Formula	Symmetry	Theory	Volume [Å³ per atom]
ordered Sn0.25Ge0.75O	Pm	rev-vdW-DF2	16.7